Calculated properties

Compound, Case, Functional, Remark, net spin moment at charge -3 [μB]
baddeleyite-type HfO2, niobium–vacancy defect pair (Nb_Hf–v_O), DFT-HSE06, another spin is within 0.1 eV, 2